DFT results

monoclinic In2 O7 Si2 (space group C2/m, no. 12) (-3% biaxial strain in the (010) plane) was studied in HSE, where its theoretical min. direct gap equals 4.825 eV, its E$_{strain}$ equals 18.68 meV per atom and its average in-plane normal stress (+ tensile, − compressive) equals -8.105 GPa. PbHg2SeTe2 (space group P3m1) (on the lattice of PbCd2SeTe2) was studied in HLE17, where its theoretical min. direct gap equals 0.518 eV. hexagonal Cs1 Sb1 Sn1 (space group P6$_3$mc, no. 186) was studied in vdW-DF-C09, where its harmonic average of the effective mass of holes over crystal directions equals 0.203 m₀, its shear modulus (VRH average) equals 13.80 GPa, its isotropic Young's modulus in the Voigt–Reuss–Hill (VRH) scheme equals 34.88 GPa, its elastic modulus C$_{11}$ equals 40.54 GPa and its elastic modulus C$_{12}$ equals 18.22 GPa. Experiment gives Cu2ZnSiS4 (Pmn21) a band gap of 3.04 eV (orthorhombic, wurtzite-derived). orthorhombic Cu$_2$ZnSiS$_4$ was studied in r²SCAN, where its theoretical VBM–CBM gap equals 1.82 eV. tetragonal Bi1 C4 Gd4 Sb1 (space group P4/mmm, no. 123) was studied in r²SCAN, where its density of states N(E) averaged over approximately E$_F$ ± 0.2 eV equals 0.318 states/eV per atom, its near-E$_F$ spin polarization equals -3.26 % and its highest spin magnetic moment among all atomic sites equals 6.941 μ_B. TaNbNi2Si2 (space group Pmn21) (at 16 GPa) was studied in HISS, where its average volume per atom equals 12.4 Å³ per atom. Within MS-PBEl, PtCo2PdNi4 (space group Pmmm) (-1% uniaxial strain along [100]) is found to have a theoretical VBM–CBM gap of 0.00 eV. Within GGA-PBEsol, a sheet of S1 Se1 W1 (remark: doubtful) is found to have an E$_{vac}$ − E$_{CBM}$ of 3.99 eV. hexagonal Ag1 Al3 Ni1 Pt1 Zr3 (space group P$\bar{6}$, no. 174) was studied in r²SCAN, where its density ρ equals 7.584 g/cm³, its average nearest-neighbor distance equals 2.621 angstrom, its a-axis lattice constant equals 6.770 angstrom, its lattice parameter c equals 3.951 angstrom and its Ag-site bond length averaged over the 9 nearest neighbours equals 2.818 angstrom. trigonal Cd3 Mg1 Se6 Zn2 (space group P3m1, no. 156) was studied in r²SCAN, where its average volume per atom equals 26.3 Å³ per atom. hexagonal In3 Ni3 Pd2 (space group P$\bar{6}$2m, no. 189) was studied in r²SCAN, where its density ρ equals 9.429 g/cm³, its average nearest-neighbor distance equals 2.541 angstrom, its a-axis lattice constant equals 6.371 angstrom, its lattice parameter c equals 3.675 angstrom and its Ni-site bond length averaged over the 12 nearest neighbours equals 2.884 angstrom. hexagonal Bi2 In1 (space group P6/mmm, no. 191) (-0.8% uniaxial strain along [1-100]) was studied in r²SCAN, where its average volume per atom equals 31.3 Å³ per atom.